* 3C-SiC (F-43m), Zr on C's site, charge +2, Zr relaxed off the site, like an interstitial beside a vacancy: HSE06 (partly with r2SCAN force constants) + T-matrix (remark: not checked against measurements; the defect's scattering is probably a little low; a weak resonance can come from the cell's size; from a small supercell, whose images affect the defect strongly) resonance frequency for phonon scattering 5.1 THz